Computed values

With DFT (r2SCAN), we obtain for Sc2RhIr11Sn2B2 in Cm, monoclinic a volumetric mass density of 16.41 g/cm³, an energy relative to competing phases of 27 meV per atom, an E_coh of 6.66 eV per atom and a density of states at the Fermi level of 0.37 per eV per atom. Calculations on Co3Ag3Sb4 in Pm, monoclinic with r²SCAN+rVV10 (remark: the magnetic order is undecided) yield a magnetic moment of 0.0 μB per atom.